1. transition state of the gas-phase protolysis TaH3Cp2 + CH3CH2OH → TaH3(CH3CH2O)Cp + CpH, reaction path with 2S+1 = 1: ωB97X-D3(BJ) H-C distance (forming bond) 1.33 Å, H-C Mayer bond order (forming bond) 0.54